Calculated properties

We ran MS2 on GaNbO4 (F-43m) and found that its calculated lowest direct bandgap is 5.290 eV.
When cubic AgSn2 (Fm-3m) (under biaxial strain of -1.6% in the (111) plane) is calculated with HSE06, the V/N is 26.2 Å³ per atom.
We ran WC on tetragonal CaLa2PtO (P4/mmm) and found that its DOS within ~0.2 eV of E_F is 0.756 states/eV per atom.
We ran PBEsol0 on rhombohedral ordered BaS0.5Te0.5 (R3m) (remark: doubtful: it includes the strain energy of another functional's geometry) and found that its ΔE (vs. R-3m phase) is 56.48 meV atom⁻¹.
When tetragonal EuGe2 (I4/mmm) is calculated with PET-OMat-S (machine-learned potential), the formation energy per atom is -0.30 eV atom⁻¹.
When orthorhombic Ga6PAs4Sb (Pmm2) is calculated with GFN1-xTB (tight binding), the Voigt–Reuss–Hill shear modulus is 28.21 GPa, the VRH Young's modulus is 72.91 GPa, the Poisson's ratio (Hill) is 0.292, the Vickers hardness (empirical model) is 4.260 GPa, the longitudinal sound velocity v_l (polycrystalline) is 4.426 km/s and the S-wave velocity of the polycrystalline material is 2.398 km/s.
When Sc2InN3 (P-3m1) (-0.5% uniaxial strain along [0001]) is calculated with PET-OMat-S (machine-learned potential), the V/N is 12.0 Å³ per atom.
When rhombohedral ordered Ge0.375Si0.625 (R3m) is calculated with HSE06, the calculated electronic band gap is 0.96 eV.